r2SCAN predicts that interstitial N at the Σ5 (210)[001] symmetric tilt grain boundary in fcc Cu (1 N atom per 0.14 nm² of GB, loaded normal to the GB at 0 K, lateral dimensions fixed, 30-site bicrystal, minimum width 3.6 Å, GB spacing 12 Å, strain relative to the clean bicrystal length, tension positive) (remark: a rearranged structure's, as it has already given way in part) has a σn at ε = 25.5% of 14.2 GPa, a σn at ε = 30% of 13.2 GPa and a σn at ε = 33% of 14.8 GPa. RPBE//r2SCAN+rVV10 gives initially bare rutile GeO2(110), after replacing 3.7 O per nm² by 2 Br each (1.07 nm² cell) (remark: a rebuilt layer, which a real surface needn't reach; sensitive to the slab's thickness; this coverage is unstable against its neighbours, or a lower structure was missed) a shift of the vacuum level from the unmodified surface, relative to the potential deep in the slab of 0.08 eV.